According to DFT-r2SCAN, Hf₀.₇₅Zr₀.₂₅O₂:Ge (3.12 cat%) in the monoclinic P21/c phase (no applied stress, one SQS realization with cell contents Hf₂₃Zr₈GeO₆₄) (remark: not checked against measurements) has an average high-frequency dielectric constant ε_∞ of 4.62.

At the DFT-PBEsol level, monoclinic ZrO₂ of space group P21/c doped with Al at a 3.12% cation-site fraction and Cl at a 1.56% anion-site fraction (no applied stress, one SQS realization with cell contents Zr₃₁AlO₆₃Cl) (remark: not checked against measurements) shows an average high-frequency dielectric constant ε_∞ of 5.26.

According to r2SCAN+rVV10, Sc/V co-substituted Pca2₁ HfO₂ (Sc on 3.12% of cation sites, V on 3.12% of cation sites) (no applied stress, one SQS realization with cell contents Hf₃₀ScVO₆₄) (remark: not checked against measurements) has an average high-frequency dielectric constant ε_∞ of 4.86.

According to DFT-r2SCAN, (Sc, W) co-doped monoclinic Hf₀.₅Zr₀.₅O₂ (P21/c) with 12.5% Sc and 6.25% W on the cation sites (no applied stress, one SQS realization with cell contents Hf₁₃Zr₁₃Sc₄W₂O₆₄) (remark: not checked against measurements) has an average high-frequency dielectric constant ε_∞ of 4.82.